YScTa2Ir4SbP3 (No. 6) | PBEsol | mixing energy relative to YScTa2Ir4Sb4 and YScTa2Ir4P4 in the Pm structure: 21.21 meV per atom